| Formula | Symmetry | Case | Method | Formation enthalpy [eV] |
|---|---|---|---|---|
| monoclinic MgO6Sn3Zn2 | Pm, No. 6 | O_i^× center, 24-atom simulation cell, with respect to the elemental phases | SevenNet-0+D3(BJ) (machine-learned potential) | -2.93 |
| rhombohedral AlIn2N5Sc2 | R3m, No. 160 | Al_Sc^× center (site 2 of 2), 40-atom simulation cell, with respect to the elemental phases | PBEsol | 1.98 |